DFT results

amorphous hydrogenated silicon carbonitride (a-SiCN:H) containing 39 at.% hydrogen (Si₃₆N₂₂C₂₈H₅₄ model), one H2O molecule, activated complex at the bottleneck of one simulation box, ring composition Si13C10N3, nearest atom of the unperturbed glass 1.92 Å from the center, minimum guest–host separation r(H···H) = 1.95 Å | r2SCAN+rVV10 (remark: the glass is a bond-switching model; for the intact gas, which may also react with the glass) | 7th highest harmonic frequency of the guest (host atoms fixed) 200 cm⁻¹ | 8th highest harmonic frequency of the guest (host atoms fixed) 110 cm⁻¹
Si(100)-(2×1), with one H on each dimer atom, then modified (H replaced by Br: 3.4 per nm²), recoil ejection of Br from the surface, kick along the outward normal to the Br atom, which has 1 Br-Si bond to the surface and is outermost, 1.18 nm² cell at 0 K | r2SCAN molecular dynamics (remark: this method missed its lab check on differences between elements' cohesive energies; from the kinematics of one elastic head-on hit from behind, so not a sputtering threshold) | binary-collision lower limit on the He ion energy needed for the threshold recoil 26.9 eV | binary-collision lower limit on the Ne ion energy needed for the threshold recoil 7.60 eV | binary-collision lower limit on the Ar ion energy needed for the threshold recoil 5.50 eV | binary-collision lower limit on the Kr ion energy needed for the threshold recoil 4.89 eV | binary-collision lower limit on the Xe ion energy needed for the threshold recoil 5.20 eV | threshold electron energy for knock-on ejection 155 keV